First-principles data

According to DD-RSH-CAM, interstitial Mg in α-tin monoxide (remark: an unsure finite-size correction; a lower state may be missing; a less sure level; a charge may not be stable; the host's gap may be too wide; this method missed its lab check) has a transition level above valence band (+2/+1) of 0.22 eV, a transition level below conduction band (+2/+1) of 0.28 eV, a transition level above valence band (+1/0) of 0.35 eV and a transition level below conduction band (+1/0) of 0.15 eV.
According to rev-vdW-DF2//r2SCAN+rVV10, trichloro(cyclopentadienyl)hafnium adsorbed on a full inhibitor layer of aniline (bound by aniline → C6H6N* + ½ H2; 2.0 per nm²), less one molecule per cell, on clean W(110) (supercell area of 1.48 nm²) (remark: not checked against measurements) has a molecular adsorption energy (negative if bound) of -2.33 eV.
According to rev-vdW-DF2//r2SCAN+rVV10, the etch step (*O)2(*SiF)SiF + F(g) → (*O)(*SiF)SiF2 + *O• (F• breaking the Si-O back bond, from the Si side; O inserted in two of its back bonds) on Si(100)-(2×1):F with one F on each dimer atom (cell area 1.18 nm²) (remark: r2SCAN+rVV10 missed its lab check on barriers; a barrierless path may exist; its electronic state is in doubt; semilocal DFT tends to lower or remove radicals' barriers; the saddle covers only a later part of the step) has an activation barrier (from the start of the path) of 0.09 eV, a transition-state energy (relative to the separated reactants) of -3.37 eV and an overall barrier (largest rise from any state to a later one) of 0.09 eV.
According to LAK on r2SCAN geometries, an O atom (bonded to 2 In, 1 Ga and 1 Zn; 2.82 Å from the defect) at an O vacancy holding one H (charge +1; as H on metal; the missing O was bonded to 1 In, 2 Ga and 1 Zn; nearest metals Ga at 1.8 Å, In at 2.0 Å, Ga at 2.5 Å, Zn at 2.6 Å and Ga at 3.7 Å) in amorphous 1:2:1 indium-gallium-zinc oxide (remark: such values missed their lab check; a learned potential made the glass; the sign means little, as η is near 1) has a quadrupole coupling C_Q of ¹⁷O of 3.56 MHz.
At the LDA on r2SCAN+rVV10 geometries level, La-for-Hf substitution at the (010)-plane 180° ferroelectric domain wall in o-phase (Pca2_1) Hf0.5Zr0.5O2 (tetragonal pattern unchanged across the wall, polar layers unshifted, cations ordered in alternating planes ⊥ c, charge q = -1, defect position (0, 0, 0) in nonpolar parent-cell coordinates, wall area 53 Å²/defect, non-crossing wall motion (each O stays in its own cation tetrahedron)) (remark: not checked against measurements; the wall slides freely from some places; a well on the path isn't counted; uncorrected for its images' field, which can attract the wall) shows a highest overall climb for the wall to pass the defect (easier direction) of 0.343 eV and a highest overall climb for the wall to pass the defect (harder direction) of 0.599 eV.
At the scalar-relativistic r2SCAN level, the beryllium–carbon neutral-atom pair in isolation (lowest-energy state found, ratio of the interatomic potential to the unscreened nuclear repulsion) (remark: not checked against measurements) shows a screening function (1.2 Å apart) of 0.00323, a screening function (1.3 Å apart) of -0.00339 and a screening function (1.4 Å apart) of -0.00797.
At the transition-state theory on rev-vdW-DF2//r2SCAN+rVV10 level, the reaction [C5H7O2]* + HfCp(OMe)3 → OMe* + [C5H7O2]Hf(C5H5)(OMe)2 (HfCp(OMe)3 = (cyclopentadienyl)trimethoxohafnium) at a full inhibitor layer of acetylacetone (enol) (bound by Hacac + NH2* → C5H7O2* + NH3; 3.4 per nm²) on a-Si3N4 surface bearing 4.3 NH2 groups and 4.3 NH groups per nm² (1.16 nm² slab cell, gas phase at 10 Pa) (remark: not checked against measurements; from a constrained structure, not a true saddle; its edge-sharing tetrahedra may be unusually reactive; one patch of a glass that a learned potential made; the final products' energy is unknown; the slab has a lower form; with estimated vibrations) shows a log10 of the net rate per site in s⁻¹, ignoring competing reactions (150 °C) of -49.9, a log10 of the net rate per site in s⁻¹, ignoring competing reactions (250 °C) of -41.4 and a log10 of the net rate per site in s⁻¹, ignoring competing reactions (350 °C) of -35.7.
At the HSE06 ΔSCF on r2SCAN geometries level, an O atom (neighbours Ga at 1.78 Å (which has 4 O), Ga at 1.79 Å (4 O); 2.95 Å from the defect) at an O vacancy holding one H (charge -1; as H on metal; the missing O was bonded to 3 Ga; nearest metals Ga at 1.5 Å, Ga at 1.6 Å, Ga at 2.1 Å, Ga at 2.7 Å and Ga at 3.4 Å) in amorphous 1:4:1 indium-gallium-zinc oxide (remark: not checked against measurements; a learned potential made the glass; metals trap two of the electrons, and in HSE06 such forms are almost never as stable as charge +1; without the cell's charged background, about 0.2 eV higher per unit of positive charge) shows a core-level O 1s binding-energy shift (relative to its element's mean in the defect-free film) of -0.76 eV.
According to TASK, an O vacancy near the interface of monoclinic HfO2(001) on amorphous SiO2 (3.5 Å into the amorphous SiO2 from interface 2, at a site bonded to 2 Si) (remark: one site in one model; includes a wider rearrangement of the stack; the same calculation in HSE06 missed its lab check) has an effective correlation energy U (charge +1) of -1.55 eV.
According to ωB97M-V//ωB97X-D3(BJ), dissociative electron attachment to gas-phase Ru(PF3)3 producing Ru(PF3)2⁻ and PF3 (remark: not checked against measurements; a ground state's spin is unsure) has a thermochemical threshold energy at 0 K of -0.36 eV.
At the HISS level, N_O in amorphous In-Ga oxide (In:Ga = 1:2) (O site originally coordinated by two Ga at 1.89 and 2.10 Å and two In at 2.21 and 2.24 Å) (remark: a learned potential made the glass; not checked against measurements, and a related check on crystals missed; one site in one model) shows a reaction energy of filling the O vacancy (negative if favourable) (from ½N2, charge 0 when empty and -1 when filled, Fermi level at the conduction band minimum) of -0.81 eV and a reaction energy of filling the O vacancy (negative if favourable) (from ½N2, charge +2 when empty and -1 when filled, Fermi level at the conduction band minimum) of -1.15 eV.
At the r2SCAN+rVV10 level, an unsupported 8-cation-layer (011) slab cleaved from ferroelectric o-ZrO2 (Pca21) (c as the polar axis, uptake of 3 NH3 per surface in a 38 Å² cell) (remark: not checked against measurements; it may have no barrier to the lower form; only metastable) shows a mean cation Bader charge in cation layer 1 (counted from the polarization's positive face) of 2.62 e, a mean cation Bader charge in cation layer 2 (counted from the polarization's positive face) of 2.67 e, a mean cation Bader charge in cation layer 3 (counted from the polarization's positive face) of 2.67 e, a mean cation Bader charge in cation layer 4 (counted from the polarization's positive face) of 2.68 e, a mean cation Bader charge in cation layer 5 (counted from the polarization's positive face) of 2.68 e and a mean cation Bader charge in cation layer 6 (counted from the polarization's positive face) of 2.68 e.
According to LAK on r2SCAN geometries, indium-doped Si3Ge (P-4m2) containing 2.5×10²⁰ cm⁻³ of substitutional In_Si (0.694% of that sublattice) (ordered alloy, periodic array of neutral dopants, site beside 2 Si and 2 Ge, at the undoped r2SCAN lattice, site symmetry mm2, no spin-orbit coupling) (remark: not checked against measurements; another form is close in energy, and other methods may prefer it) has a number of free holes per dopant of 1.
According to HSE06 ΔSCF on r2SCAN+rVV10 geometries, a surface O atom (bonded to H and Al, and to Si of the adsorbate; donating an H bond to Cl; 0.4 Å below the adsorbate-free surface's top heavy atom) beside reacted Si(nPr)Cl3 (split into C3H7Cl2Si (on O) and Cl (with no bond to the surface)) on OH-terminated amorphous Al2O3 (7.2 OH nm⁻²) (coverage = 0.90/nm2) (remark: its lab check passed, but had no case like this; one small patch, and a learned potential made the glass; the surface is metastable, as it has a lower form; other products may be lower) has a core-level O 1s binding energy (from the vacuum level of the adsorbate-free surface, calibrated to one measured line) of 538.07 eV and a core-level O 1s binding-energy shift (relative to the substrate's own line) of 2.08 eV.
At the RPBE ΔSCF on r2SCAN+rVV10 geometries level, a C atom (bonded to 2 H, C and Ru; one of 2 alike) of intact adsorbed tricarbonyl(2,3-dimethylbutadiene)ruthenium on clean (100)-oriented TiN surface (coverage = 0.86/nm2) (remark: not checked against measurements; the hole is probably overscreened in this small cell; a charge-transfer final state, so the main line may lie higher) shows a core-level C 1s binding-energy shift (relative to C bonded to 2 H, C and Ru in gaseous Ru(dmbd)(CO)3, after adding the adsorbate-free surface's work function) of -2.76 eV.
At the r2SCAN+rVV10 level, ZrO2 (Pca2₁) doped with Ge at 6.25% of the cation sublattice (film constrained in plane to the (001) net of the polar phase, biaxially strained by +1%, own lowest-energy orientation, alloy modeled by one Zr30Ge2O64 SQS) (remark: not checked against measurements) shows a shortest edge of the pseudocubic cell of 5.017 Å, a middle edge of the pseudocubic cell of 5.093 Å and a longest edge of the pseudocubic cell of 5.349 Å.
According to PBE0-D3(BJ)//ωB97X-D3(BJ), the entrance complex for the SnCl3 + SiH3Cl abstraction channel of the gas-phase SnCl4 + SiH3 reaction (doublet state) (remark: not checked against measurements) has an enthalpy at 298 K relative to the separated reactants of -18.4 kJ/mol.
According to r2SCAN, a self-supporting film (orientation (111), thickness 1.84 nm) of cobalt disilicide (space group Fm-3m) (atomic layers: 18, termination: Si on Co (both surfaces), as-cut outer layer spacing: 0.77 Å, adsorbate: F (ordered, top surface, 8.2 atoms/nm²), temperature: 300 K, current direction: [10-1], projection: atomic spheres) (remark: partly reconstructed from the ideal cut) has a share of the ballistic conductance (layer 6 from the top, Si) of 1.4 %, a share of the ballistic conductance (layer 7 from the top, Si) of 1.4 %, a share of the ballistic conductance (layer 8 from the top, Co) of 11.2 %, a share of the ballistic conductance (layer 9 from the top, Si) of 1.7 %, a share of the ballistic conductance (layer 10 from the top, Si) of 1.5 % and a share of the ballistic conductance (layer 11 from the top, Co) of 13.7 %.
According to ωB97M-V/SMD//B3LYP-D4, the aqueous cleavage of the Si-H bond of Si(OSiH3)2(SiH3)-H (a cluster model of silicon's native oxide) by HF2⁻ (3 further explicit waters, etchant at 1 mol/L, associative path) (remark: this method missed its lab check) has a Gibbs energy of the product complex relative to the separated reactants (25 °C) of -97.4 kJ/mol.
According to DD-RSH-CAM, interstitial As in corundum-type gallium oxide (remark: the guest may have taken a host atom's site) has a distance from the As atom to its nearest neighbour, O (charge +5) of 1.77 Å.
According to PBEsol, the band of the O-H stretch of hydrogen-bonded OH2 bonded to Ga (the 4th highest in wavenumber of 5 such; 2 modes per cell) on (0001) surface of GaN with three quarters of the outermost gallium atoms bonded to OH and the remainder to H2O (simulation cell of 1.0 nm²) (remark: not checked against measurements; the slab has an unscreened polarization field; rough, from few k-points) has an infrared intensity (per cell, summed over both in-plane directions) of 4100 km/mol.
At the ωB97M-V//ωB97X-D3(BJ) level, gaseous WOCl4(AsH3) (name: (arsine)tetrachlorooxotungsten) shows a As 4p share of the orbital emptied by vertical ionization of 40 %, a Cl 3p share of the orbital emptied by vertical ionization of 35 %, a As 4s share of the orbital emptied by vertical ionization of 10 %, a H 1s share of the orbital emptied by vertical ionization of 8 %, a O 2p share of the orbital emptied by vertical ionization of 4 % and a root-mean-square radius of the orbital emptied by vertical ionization of 2.3 Å.
At the r2SCAN+rVV10 level, monoclinic P21/c ZrO2 with 6.25% cation-site Al doping and 1.56% of O sites vacant for charge compensation (film constrained in plane to the (001) net of the polar phase, biaxially strained by +1%, own lowest-energy orientation, alloy modeled by one Zr30Al2O63 SQS) (remark: not checked against measurements) shows an energy relative to the polar Pca21 film of -28.0 meV per formula unit.
At the transition-state theory on r2SCAN+rVV10 level, the reaction Si-O + HBr → Si-Br + H-O of one molecule with one Si-O bond in amorphous organosilicate dielectric (SiCOH) containing one -CH3 group per silicon atom (simulated as Si22C22O33H66) (local geometry of one 1.65 Å bond selected for low product-state energy: target Si linked to 3 O and 1 C, outgoing O to 2 Si with a bridging angle of 128°) (remark: not checked against measurements; the glass is a bond-switching model; rough, as the saddle's unstable mode wasn't resolved; no tunnelling or back reaction) shows a log10 of the prefactor in s⁻¹ (including the zero-point term, 900 °C) of 11.4.
According to transition-state theory with Eckart tunneling on r2SCAN-D4//ωB97X-D3(BJ), the homogeneous gas reaction IrH(CO)4 + H → Ir(CO)4 + H2 (abstraction by H) (remark: not checked against measurements; strong spin-orbit coupling is left out) has a log10 of the rate constant in cm³ molecule⁻¹ s⁻¹ (100 °C, high-pressure limit) of -9.1, a log10 of the rate constant in cm³ molecule⁻¹ s⁻¹ (200 °C, high-pressure limit) of -9.2, a log10 of the rate constant in cm³ molecule⁻¹ s⁻¹ (300 °C, high-pressure limit) of -9.3 and a log10 of the rate constant in cm³ molecule⁻¹ s⁻¹ (400 °C, high-pressure limit) of -9.4.
According to transition-state theory on optB88-vdW//r2SCAN+rVV10, the reaction HfI4 → HfI3* + I* on bare Ru(0001) (1.01 nm² cell, gas at 10 Pa) (remark: r2SCAN+rVV10 missed its lab check on sticking probabilities; other bonds change too) has a Arrhenius activation energy of the reaction from the adsorbed state (250 °C) of 0.04 eV, a log10 of the rate constant of the reaction from the adsorbed state in s⁻¹ (250 °C) of 11.8, a log10 of the reverse rate constant in s⁻¹ (250 °C) of 11.7 and a log10 of the forward rate per site in s⁻¹, ignoring the reverse reaction (250 °C) of 3.9.
According to a collision-limit estimate on r2SCAN-D4//PBE0-D3(BJ) with Lindemann falloff, the gas-phase reaction AlH2F → AlH2 + F (remark: not checked against measurements) has a log10 of an upper bound on the rate constant in s⁻¹ (300 °C, in 100 Pa of N2) of -45.5.
At the r2SCAN level, TaAl3 (space group I4/mmm) (D022 structure, in tension along [110], other stresses relaxed) shows a true tensile stress (at 15% tensile strain) of 24.8 GPa, a true tensile stress (at 17.5% tensile strain) of 25.6 GPa, a true tensile stress (at 20% tensile strain) of 25.4 GPa and a true tensile stress (at 22.5% tensile strain) of 24.1 GPa.
According to HSE06 on r2SCAN geometries, an O atom (bonded to 1 In and 3 Zn; 2.77 Å from the defect) at interstitial H (charge +1; as a hydroxyl; nearest metals Zn at 2.5 Å, Zn at 2.5 Å, Zn at 2.6 Å, Zn at 2.6 Å and Zn at 2.6 Å) in amorphous In-Zn oxide (In:Zn = 1:3) (remark: such values missed their lab check; a learned potential made the glass; includes a lasting rearrangement of the glass; the sign means little, as η is near 1) has a quadrupole coupling C_Q of ¹⁷O of -1.94 MHz.
At the HSE06+D3(BJ)//r2SCAN+rVV10 level, a 6-atom Cu cluster on bare hexagonal La2O3(0001) (no reaction with the surface) (remark: the same calculation in r2SCAN+rVV10 missed its lab check) shows an energy of the heaped or upright form less the flat-lying form of 0.19 eV.
At the ωB97M-V//ωB97X-D3(BJ) level, the NH2 + I⁻ channel of DEA to gaseous NH2I (remark: not checked against measurements) shows a thermochemical threshold energy at 0 K of -1.17 eV.
According to transition-state theory with Eckart tunneling on ωB97M-V//ωB97X-D3(BJ), the gas-phase ligand exchange RhCl(PF3)2 + Al(CH3)3 → Rh(CH3)(PF3)2 + Al(CH3)2Cl (remark: not checked against measurements; in ωB97M-V at 300 °C it's limited by collisions, so only an upper bound; overstated, as the saddle lies below the reactants; the pair may be trapped as a complex) has a log10 of the rate constant in cm³ molecule⁻¹ s⁻¹ (100 °C, high-pressure limit) of -9.5, a log10 of the rate constant in cm³ molecule⁻¹ s⁻¹ (200 °C, high-pressure limit) of -9.5, a log10 of the rate constant in cm³ molecule⁻¹ s⁻¹ (300 °C, high-pressure limit) of -9.4 and a log10 of the rate constant in cm³ molecule⁻¹ s⁻¹ (400 °C, high-pressure limit) of -9.4.